Calculated properties

| Compound | System | Functional | Remark | Result |
|---|---|---|---|---|
| a-SiO2 (4.1 OH/nm²) | tetrakis(dimethylamido)hafnium adsorbed on a full inhibitor layer of trimethoxy(propyl)silane (bound by Si(nPr)(OMe)3 + H* → SiC5H13O2* + CH4O; 2.8 per nm²), less one molecule per cell,, 1.45 nm² cell | transition-state theory on optB88-vdW//r2SCAN+rVV10 | not checked against measurements; one patch of a glass that a learned potential made; the slab has a lower form; with estimated vibrations | Arrhenius activation energy of molecular desorption (250 °C) 1.13 eV; log10 of the rate constant of molecular desorption in s⁻¹ (150 °C) 5.6; log10 of the rate constant of molecular desorption in s⁻¹ (250 °C) 8.2; log10 of the rate constant of molecular desorption in s⁻¹ (350 °C) 10.0 |
| bare Ru(0001) | C6H6 adsorbed, 1.01 nm² cell | transition-state theory on r2SCAN+rVV10 | - | Arrhenius activation energy of molecular desorption (250 °C) 2.77 eV; log10 of the prefactor of molecular desorption in s⁻¹ (250 °C) 16.9; log10 of the rate constant of molecular desorption in s⁻¹ (150 °C) -16.2; log10 of the rate constant of molecular desorption in s⁻¹ (250 °C) -9.8; log10 of the rate constant of molecular desorption in s⁻¹ (350 °C) -5.6; log10 of the rate constant of molecular desorption in s⁻¹ (450 °C) -2.5 |
| bare TiN(100) | MoF6 adsorbed on a full inhibitor layer of acetylacetone (enol) (bound by Hacac → C5H7O2* + ½ H2; 3.4 per nm²), less one molecule per cell,, 1.78 nm² cell | transition-state theory on rev-vdW-DF2//r2SCAN+rVV10 | not checked against measurements; with estimated vibrations | Arrhenius activation energy of molecular desorption (400 °C) 3.14 eV; log10 of the rate constant of molecular desorption in s⁻¹ (250 °C) -12.5; log10 of the rate constant of molecular desorption in s⁻¹ (400 °C) -5.8; log10 of the rate constant of molecular desorption in s⁻¹ (550 °C) -1.5 |
| aminated m-HfO2(001) slab carrying bridge-bonded NH2 (3.8 nm⁻²) and bridge-bonded OH (3.8 nm⁻²) | butanethiol adsorbed, 1.06 nm² cell | transition-state theory on ωB97M-V//r2SCAN+rVV10 | not checked against measurements; the slab has a lower form | Arrhenius activation energy of molecular desorption (250 °C) 0.79 eV; log10 of the rate constant of molecular desorption in s⁻¹ (150 °C) 8.3; log10 of the rate constant of molecular desorption in s⁻¹ (250 °C) 10.1; log10 of the rate constant of molecular desorption in s⁻¹ (350 °C) 11.3; log10 of the rate constant of molecular desorption in s⁻¹ (450 °C) 12.1 |
| a-Si3N4 with an areal density of 4.3 per nm² for NH2 and 4.3 per nm² for NH | (2,4-dimethylpentadienyl)(ethylcyclopentadienyl)ruthenium adsorbed on a full inhibitor layer of butanal (bound by butanal → C4H8O*; 0.9 per nm²), 1.16 nm² cell | transition-state theory on HSE06-D3(BJ)//r2SCAN+rVV10 | not checked against measurements; crowded by its periodic images; one patch of a glass that a learned potential made; the slab has a lower form; with estimated vibrations | Arrhenius activation energy of molecular desorption (250 °C) 1.05 eV; log10 of the rate constant of molecular desorption in s⁻¹ (150 °C) 6.3; log10 of the rate constant of molecular desorption in s⁻¹ (250 °C) 8.8; log10 of the rate constant of molecular desorption in s⁻¹ (350 °C) 10.4 |
| a-Al2O3 (7.2 OH/nm²) | chlorotrimethylsilane adsorbed, 1.11 nm² cell | transition-state theory on rev-vdW-DF2//r2SCAN+rVV10 | not checked against measurements; one patch of a glass that a learned potential made; the slab has a lower form | Arrhenius activation energy of molecular desorption (250 °C) 0.55 eV; log10 of the rate constant of molecular desorption in s⁻¹ (150 °C) 9.9; log10 of the rate constant of molecular desorption in s⁻¹ (250 °C) 11.2; log10 of the rate constant of molecular desorption in s⁻¹ (350 °C) 12.0; log10 of the rate constant of molecular desorption in s⁻¹ (450 °C) 12.6 |
| bare W(110) | MoO2Cl2 adsorbed on a full inhibitor layer of (dimethylamino)trimethylsilane (bound by SiMe3(NMe2) → SiC5H14N* + ½ H2; 2.0 per nm²), less one molecule per cell,, 1.48 nm² cell | transition-state theory on r2SCAN+rVV10 | not checked against measurements; the adsorbed precursor has a lower state, perhaps behind a barrier; with estimated vibrations | Arrhenius activation energy of molecular desorption (400 °C) 5.00 eV; log10 of the prefactor of molecular desorption in s⁻¹ (400 °C) 18.0; log10 of the rate constant of molecular desorption in s⁻¹ (250 °C) -30.2; log10 of the rate constant of molecular desorption in s⁻¹ (400 °C) -19.4; log10 of the rate constant of molecular desorption in s⁻¹ (550 °C) -12.6 |